Calculations on a missing Ga atom near the Al2O3/Ga-terminated GaAs(001) interface (9.0 Å into the GaAs from interface 2, the lower cation-terminated (001) face of GaAs against Al2O3, at a site bonded to 4 As) with HISS (remark: one site in one model; a metastable level in HSE06; the defect moves or rebonds away from this site; not converged with the cell's size; the same calculation in HSE06 missed its lab check) yield a Fermi level position above the GaAs VBM where the stable charge state changes between +1 and 0 of 1.18 eV, a Fermi level position above the GaAs VBM where the stable charge state changes between +1 and -1 of 0.61 eV and a Fermi level position above the GaAs VBM where the stable charge state changes between 0 and -1 of 0.05 eV.